Calculated properties

We ran r2SCAN+rVV10 on Ba2Pd (space group Fm-3m) and found that its cell volume per atom is 37.9 Å^3/atom.

When actinium oxyfluoride (space group R-3m, no. 166) is calculated with r2SCAN+D4, the theoretical density is 8.28 g/cm^3. When AcOF (CaF2 type, Fm-3m) is measured, the density is 8.28 g/cm³ (X-ray density from lattice constants, X-ray diffraction).